Computed values

YAl₃Te₆ (space group P2₁/c), spin-paired calculation / r2SCAN+rVV10 / calculated electronic band gap: 2.09 eV
ScZr₄Ti₃Fe₁₆ (space group P3m1) / DFT (r2SCAN) / calculated electronic band gap: 0.00 eV
RhVS₃ (space group P2/m) / r2SCAN+rVV10 / calculated electronic band gap: 0.00 eV
Cs₆MgTl₆Sn₆ (space group R3̄) / hybrid DFT (HSE06) / calculated electronic band gap: 1.13 eV
La₃Pd₃Ge (space group Imm2) / DFT (r2SCAN) / calculated electronic band gap: 0.00 eV
rock-salt AlN / hybrid DFT (HSE06) / calculated electronic band gap: 6.08 eV [measured: AlN (wurtzite, P63mc): band gap = 6.2 eV (300 K, direct)]
Mn₂MoO₆ (space group P2/c) / r2SCAN+U / calculated electronic band gap: 1.24 eV
Hf₆MnSb₂ (space group P6̄2m) / DFT (r2SCAN) / calculated electronic band gap: 0.00 eV